First-principles data

We ran PBEsol on AgAuSn (I4mm) and found that its D(E) averaged from about 0.2 eV below to about 0.2 eV above E_F is 0.269 states/eV per atom, its Fermi velocity averaged over the Fermi surface is 10.76 10⁵ m/s, its isotropic shear modulus μ (Hill approximation) is 21.22 GPa, its Young's modulus (Voigt–Reuss–Hill average) is 59.49 GPa, its intraband plasma frequency ω_p (isotropic average) is 6.930 eV and its ab-plane unscreened plasma frequency is 7.564 eV.